Calculated properties

At the PBEsol+D3(BJ) level, Al₅PAs₃Sb [C222] (C2 order with 40% unlike pairs) (remark: doubtful: a label or description may not fit the structure that was computed) shows an energy relative to the Imm2 ordering with 20% unlike pairs of 1.451 meV/atom.